{"formula": "periodic (001) heterostructure of alternating SrTiO3 and BaTiO3 perovskite layers", "case": "1 and 1 cation planes in turn, stress-free, space group Cm", "xc": "GGA-PBEsol", "remark": "not checked against measurements", "minimum Γ-point optical phonon wavenumber (40-atom cell, without LO/TO splitting) [cm-1]": 93, "frequency of the highest zone-center optical mode (40 atoms per cell, no LO/TO splitting) [cm-1]": 801}
{"formula": "reaction SiCl* → Cl* + Si* on Si/Ti-terminated Ti5Si3(0001)", "xc": "RPBE//rev-vdW-DF2", "remark": "not checked against measurements; the program warned about an electronic state; its magnetic state may differ from rev-vdW-DF2's", "energy change of the surface reaction, each species adsorbed on its own [eV]": -1.27}
{"formula": "amorphous phase of In-Ga-Zn-O with 3:1:1 cation stoichiometry", "case": "O atom (bonded to 2 In and 1 Zn; 3.09 Å from the defect) at interstitial H (charge -1; as H on metal; nearest metals In at 1.9 Å, In at 1.9 Å, Ga at 2.7 Å, Zn at 3.0 Å and Zn at 3.0 Å)", "xc": "r²SCAN", "remark": "such values missed their lab check; a learned potential made the glass; usually not the lowest form at this charge; includes a lasting rearrangement of the glass", "C_Q (e²qQ/h) of ¹⁷O [MHz]": 2.33, "EFG asymmetry parameter η": 0.46}
{"formula": "a-InGaZnO4 cooled at a rate of 3 × 10¹² K/s", "case": "O atom (bonded to 2 In and 2 Zn at 1.97 to 2.30 Å), defect-free quenched configuration #3", "xc": "LAK on r2SCAN geometries", "remark": "such values missed their lab check; a learned potential made the glass", "C_Q (e²qQ/h) of ¹⁷O [MHz]": 2.16}